DFT results

We ran PBE on Ni2RhFe in Fm-3m (lattice fixed to that of FeCoNi2) and found that its mean NN distance is 2.449 Å and its average distance from the Rh site to its 8 nearest neighbors is 2.449 Å.
When a sheet of WVS2Se2 (lattice fixed to that of NbWS2Se2) is calculated with rSCAN, the average DOS within approximately ±0.2 eV of the Fermi level is 0.517 states/eV per atom.